Computed values

## pristine W(110), C atom (bonded to 2 H, C and Al, and to W of the surface; C-C 1.53 Å, C-Al 1.99 Å, C-surface W 2.77 Å; one of 2 alike) of intact adsorbed AlEt3, adsorbate coverage of 0.88 per nm²
r2SCAN+rVV10 results
remark: at best metastable, as a reacted form is lower
smallest bond length d(C–H): 1.10 Å
largest bonded C–H distance: 1.12 Å
z coordinate relative to the highest non-hydrogen atom of the slab without adsorbate: 2.8 Å

## amorphous Ga-Zn mixed oxide with a molar Ga-to-Zn ratio of 5:1, O atom (bonded to 3 Ga; 2.71 Å from the defect) at an O vacancy (charge +2; the missing O was bonded to 3 Ga; nearest metals Ga at 1.9 Å, Ga at 2.2 Å, Ga at 2.3 Å, Ga at 3.0 Å and Ga at 3.5 Å)
r²SCAN results
remark: not checked against measurements; a learned potential made the glass; without the cell's charged background, about 0.2 eV higher per unit of positive charge; with the core hole its sign may differ
initial-state O 1s core-level binding energy shift relative to the O average in the defect-free film: -0.06 eV
O 1s binding energy shift in the initial-state approximation, relative to the same atom without the defect: 0.10 eV

## amorphous In-Zn mixed oxide with a molar In-to-Zn ratio of 1:2, In atom (neighbours O at 2.06, 2.19, 2.22, 2.24 and 2.25 Å; H at 1.84 Å; nearest metal In at 3.02 Å; 1.84 Å from the defect) at an O vacancy holding two H (charge 0; as two H on metals; the missing O was bonded to 2 In and 2 Zn; nearest metals Zn at 1.9 Å, In at 2.4 Å, Zn at 2.6 Å, In at 2.8 Å and Zn at 3.0 Å)
LAK ΔSCF on r2SCAN geometries results
remark: not checked against measurements; a learned potential made the glass
ΔBE(In 3d) relative to the In mean in the defect-free film: -0.44 eV

## pristine Au(111), surface Au atom (bonded to 9 Au, and to Mo of the adsorbate; level with the adsorbate-free surface's top heavy atom; Au-Au 2.78 to 2.98 Å, Au-adsorbate Mo 2.64 Å) beside the adsorbed product of the step MoCl5 → MoCl4* + Cl*, adsorbate coverage of 0.86 per nm²
RPBE ΔSCF on r2SCAN+rVV10 geometries results
remark: its lab check passed, but had no case like this; the real surface's full reconstruction is left out; the product may have lower forms
binding energy of the Au 4f7/2 photoemission line (zero at the Fermi level, calibrated using one measured line): 84.01 eV
Au 4f7/2 chemical shift referenced to the substrate's own Au 4f7/2 line: 0.07 eV

## amorphous multicomponent oxide with In, Ga and Zn cations in a mole ratio of 4:1:1, O atom (bonded to 4 In; 3.19 Å from the defect) at interstitial H (charge +1; as a hydroxyl; nearest metals In at 2.7 Å, Zn at 2.7 Å, Zn at 2.8 Å, In at 2.8 Å and In at 2.9 Å)
r²SCAN results
remark: not checked against measurements; a learned potential made the glass; without the cell's charged background, about 0.2 eV higher per unit of positive charge; with the core hole its sign may differ
initial-state O 1s core-level binding energy shift relative to the O average in the defect-free film: 0.41 eV
O 1s binding energy shift in the initial-state approximation, relative to the same atom without the defect: 0.10 eV

## hafnium(IV) oxide in Pca21, Ti substituting for Hf next to Mg substituting for Hf, most stable geometry for each charge state
DD-r2SCAN results
remark: the pair may not be bound; the supercell may bias an open shell's anisotropy; not checked against measurements
minimum principal component of the elastic dipole tensor, charge state -3, Fermi level at the valence band maximum (positive for expansion): -0.7 eV
intermediate principal value of the elastic dipole tensor (positive = expansive) for charge state -3, Fermi level at the VBM: 7.4 eV
largest principal value of the elastic dipole tensor in charge state -3 with the Fermi level at the VBM (positive for lattice expansion): 9.2 eV

## zircon-type hafnium(IV) silicate, Co substituting for Hf, charge -2, spin 3/2, about Cs symmetry, nucleus: O with 1 Si at 1.61 Å, 1 Hf at 2.16 Å and 1 Co at 2.19 Å, 2.19 Å from the atom with the most spin
r2SCAN on HSE06 geometries results
remark: in a test radical the isotropic part was over 25% off the all-electron value
¹⁷O A_iso: -12.7 MHz
A_dip(¹⁷O) (A∥ = A_iso + 2A_dip): -1.82 MHz

## diffusion of the pair of substitutional Cl and a vacancy on Al sites along the Σ5 (310)[001] symmetric tilt grain boundary in θ-CuAl2
GGA-PBEsol results
remark: not checked against measurements; a path might leave an antisite behind
migration energy along [1-30]: 2.49 eV
lowest-direction migration energy relative to bulk: 0.17 eV
migration barrier in the easiest direction minus the bulk's, plus the segregation energy: -1.33 eV

## monoclinic ZrO2 in P21/c, Mn on Zr's site, charge 0, spin 3/2, about C1 symmetry, nucleus: Mn with 6 O at 1.84 to 2.16 Å, part of the defect and with the most spin
DD-PBE0 on HSE06 geometries results
remark: transition-metal guests' couplings missed their lab check; the orbital term is left out, and may be large
⁵⁵Mn isotropic hyperfine coupling constant: -125 MHz
uniaxial hyperfine parameter b of manganese-55 (defined by A∥ = a + 2b): 4.92 MHz

## β-Si3N4 in P63/m, B on Si's site next to a vacancy of N, on the N site with 3 Si neighbours at a mean 1.73 Å, net spin 0 μB at charge +2 and 1 μB at charge +1
HISS results
remark: one charge is never the lowest (negative U); such barriers missed their lab check, and real ones can be far lower
Marcus activation energy for electron capture by the defect in charge state +2: 0.61 eV
classical barrier for hole capture at charge state +1 (configuration-coordinate diagram): 0.00 eV
Marcus hole-capture barrier, q = +1: 0.00 eV

## interstitial H in amorphous In-Ga-Mg oxide (In:Ga:Mg = 1:1:1), charge +1, as a hydroxyl whose O is bonded to Mg at 2.10 Å, In at 2.12 Å, Mg at 2.34 Å, with the next O 1.89 Å from H
r²SCAN results
remark: a learned potential made the glass; this method's wavenumbers just missed their lab check
harmonic O-H stretching frequency: 3410 cm⁻¹
d_O-H: 0.982 Å
Bader charge of H: 0.59 e

## trinickel silicide in Pm-3m, one extra Ag atom, occupying a Ni site after displacing its Ni atom
r²SCAN results
Bader charge on Ag: -0.12 e
μ(Ag): 0 μ_B
Ω_rel: 25.6 Å³
d_min(Ag-Ni): 2.54 Å
d_min(Ag-Si): 2.62 Å

## bare tetragonal SrTiO3(001), SrO-ended, ordered monolayer of the sulfonic acid C4H10O3S (R-SO3H → RSO3* + H*, R = butyl, H* on a surface anion)
BEEF-vdW on rev-vdW-DF2 geometries results
remark: this kind of calculation missed its lab check
surface density that minimises the energy per adsorbed molecule (2.2, 3.3 and 4.95 compared): 2.20 molecules/nm²

## NH adsorbed on Al/Co-terminated CoAl(110) precovered with 6.6 AlCl per nm², 0.91 nm² cell
rev-vdW-DF2 results
remark: this method missed its lab check on clean surfaces
formation energy with NH3(g) and H2(g) as reference states: -0.19 eV
change in adsorption energy relative to the clean surface (positive = weaker binding): 0.31 eV

## cubic yttrium sesquioxide, Ni substituting for Y, charge -2, spin 1/2, on the Y site with 6 O at a mean 2.28 Å, about C1 symmetry, nucleus: Y with 6 O at 2.22 to 2.33 Å, 3.24 Å from the atom with the most spin
DD-PBE0 on HSE06 geometries results
net spin within the atom's Voronoi cell: -0.012 electrons

## amorphous multicomponent oxide with In, Ga and Zn cations in a mole ratio of 3:1:2, O atom (neighbours Ga at 1.84 Å (which has 4 O), Zn at 2.00 Å (4 O), In at 2.25 Å (6 O)), defect-free, melt-quenched sample 5, broadened by 1 eV, energy scale aligned to the experimental peak of ZnO
r2SCAN with half a core hole results
remark: not checked against measurements; a learned potential made the glass
O K-edge XAS peak cross-section (1st of 2 peaks): 1.26 Mb
O K-edge absorption cross section at the 2nd of 2 peaks: 0.89 Mb

## clean TiN(100) slab, surface Ti atom (bonded to 5 N, and to Cl of the adsorbate; 0.1 Å below the adsorbate-free surface's top heavy atom; one of 3 alike) beside reacted SiMeCl3 (split into CH3Cl2Si (on Ti) and Cl (on Ti)), adsorbate coverage of 0.86 per nm²
RPBE ΔSCF on r2SCAN+rVV10 geometries results
remark: its lab check passed, but had no case like this; its calibration, in a metal, may not carry over; other products may be lower
binding energy of the Ti 2p3/2 photoemission line (zero at the Fermi level, calibrated using one measured line): 454.95 eV

## Al(CH3)2Cl adsorbed on Al-terminated D023-ZrAl3(110)
rev-vdW-DF2 results
remark: this method missed its lab check; some starts fell apart, so it may be short-lived
Ead (negative = bound): -1.46 eV
formation energy referenced to solid Al and gas-phase CH4, HCl and H2: -1.32 eV

## splitting of chemisorbed CH3NCH2 into adsorbed CH2NCH2 and a hydrogen adatom on Al-terminated Ni2Al3(10-11)
harmonic transition-state theory on RPBE//rev-vdW-DF2 results
log10 of the forward rate constant in s⁻¹ at 200 °C: 5.6
log10 of the forward rate constant in s⁻¹ at 300 °C: 6.9
log10 of the forward rate constant in s⁻¹ at 400 °C: 7.8
300 °C reverse rate constant per site at unit coverages, log10(k/s⁻¹): 7.9
base-10 logarithm of the reactive sticking coefficient at 300 °C: 0.0

## 3C-SiC in F-43m, vacancy of C next to interstitial H, 3C polytype, charge 0, C2v symmetry
PBEsol at r2SCAN's lattice results
average H–Si bond length over 2 bonds to the defect H: 1.642 Å

## amorphous In-Ga mixed oxide with a molar In-to-Ga ratio of 3:1, In atom (bonded to 5 O; to 6 O without the defect; 3.43 Å from the defect) at an O vacancy with one H 3.2 Å away (charge -1; as H on metal; the missing O was bonded to 4 In; the metals nearest to the vacant site are In at 1.8 Å, In at 1.8 Å, In at 2.4 Å, In at 3.8 Å and In at 3.8 Å)
r²SCAN results
remark: not checked against measurements; a learned potential made the glass; metals trap two of the electrons, and in HSE06 such forms are almost never as stable as charge +1; without the cell's charged background, about 0.2 eV higher per unit of positive charge; with the core hole its sign may differ
initial-state In 1s core-level binding energy shift relative to the In average in the defect-free film: -0.31 eV
In 1s binding energy shift in the initial-state approximation, relative to the same atom without the defect: -0.71 eV

## O-vacancy defect close to the Al2O3 (amorphous)/SnO(001) heterointerface, at a depth of 6.1 Å in amorphous Al2O3 from interface 2, 3-fold coordinated by Al
HSE06+D3(BJ) results
remark: one site in one model
net magnetic moment (spin only) in charge state 0: 0.00 μ_B
d_min(Al–Al) across the vacancy, q = 0: 2.58 Å

## amorphous multicomponent oxide with In, Ga and Zn cations in a mole ratio of 1:3:6, O atom (bonded to 2 In and 2 Zn; 2.81 Å from the defect) at an O vacancy holding one H (charge +1; as H on metal; the missing O was bonded to 3 In and 1 Zn; nearest metals In at 2.2 Å, In at 2.5 Å, Zn at 2.5 Å, In at 2.5 Å and In at 3.0 Å)
LAK on r2SCAN geometries results
remark: such values missed their lab check; a learned potential made the glass
¹⁷O NMR quadrupolar coupling parameter C_Q: 3.33 MHz

## Si/Ti-terminated (131) surface of C54-type TiSi2 containing one Sn-on-Ti point defect 4.6 Å deep, a < b < c setting
rev-vdW-DF2 results
vertical position of Sn above the clean surface's outermost atoms: -4.48 Å
off-site displacement of Sn: 0.13 Å
shortest d(Sn–Si): 2.73 Å
shortest d(Sn–Ti): 3.17 Å
Bader charge on Sn: 0.17 e
maximum host-atom displacement: 0.38 Å

## wurtzite-type ZnO with calcium substituted on 25% of the cation sites, film orientation (0001), -2% biaxial strain, single quasi-random Zn36Ca12O48 supercell, mono-domain
r2SCAN+rVV10 results
remark: not checked against measurements
piezoelectric coefficient e33: 1.46 C/m2
piezoelectric coefficient e31: -0.70 C/m2
piezoelectric coefficient e15: -0.58 C/m2
effective thin-film piezoelectric coefficient e31,f: -1.64 C/m2

## bare Ru(0001) surface, band of the antisymmetric C-H stretch of CH3 bonded to C (3 modes per cell) at the reacting site after the step AlMe2(OiPr) → AlMe(OiPr)* + Me*, 1.0 nm² surface cell
r2SCAN+rVV10 results
remark: not checked against measurements; the product may have lower forms
IIR per cell (E ⊥ surface): 2.4 km/mol

## ruthenium monosilicide in Pm-3m, shear plane (110), shear direction [001], constant isotropic confining pressure 4 GPa, all other stresses relaxed, stress and strain zeroed after pressurization
r²SCAN results
remark: past the first instability in r2SCAN
Cauchy shear stress at 35% shear strain: 18.2 GPa

## amorphous multicomponent oxide with In, Ga and Zn cations in a mole ratio of 1:2:1, Ga atom (bonded to 5 O at 1.87 to 2.18 Å), quenched, defect-free, sample ID 5
LAK on r2SCAN geometries results
remark: such values missed their lab check; a learned potential made the glass
quadrupole interaction constant C_Q of the ⁷¹Ga nucleus: 8.9 MHz

## sphalerite-type ZnO with Sn occupying 4.17% of the cation sublattice and compensating vacancies occupying 4.17% of it, relaxed lattice parameters and positions (zero stress), one Zn44Sn2O48 SQS, no configurational averaging
r2SCAN+rVV10 results
remark: not checked against measurements
energy relative to the wurtzite phase: 26.7 meV per formula unit

## amorphous Si3N4 with one added Ti atom, +4 charge state, Fermi level at the middle of the gap, averaged over supercells using the most stable site in each
HSE06 on r2SCAN geometries results
remark: not checked against measurements; a learned potential made the glass; the guest binds to a flaw of the glass in some cells
solution energy relative to a free Ti atom: -1.70 eV

## dissociation step *CHCCHCH2CHC → *CCHCH2CHC + *CH on the (111) facet of Pt
r2SCAN+rVV10//rev-vdW-DF2 results
remark: not checked against measurements
ΔE_rxn (species adsorbed separately): -0.99 eV

## wurtzite CdS (P63mc) with Ga on 2.78% of the Cd sites (5.5×10²⁰ cm⁻³), periodic array of neutral dopants, at the undoped r2SCAN+rVV10 lattice, no spin-orbit coupling
TASK on r2SCAN geometries results
remark: the same calculation in HSE06 missed its lab check
optical band gap widening of the undoped host with the same number of electrons in the rigid-band model: 0.967 eV
electron optical mass (pristine host, rigid-band model, same carrier concentration): 0.396 mₑ
unscreened plasma frequency ħω_p (rigid-band model of the undoped host, same electron density): 1.39 eV